First-principles data

Crystal & Symmetry & Theory & Remark & Directionally averaged hole effective mass (harmonic mean) [m0] \\
\hline
K$_2$SCl$_6$ & C2/m, no. 12 & PBEsol+D3 & doubtful & 1.971 \\
MgHg$_2$ZnS$_4$ & R3m, no. 160 & DFT-r2SCAN & - & 0.314 \\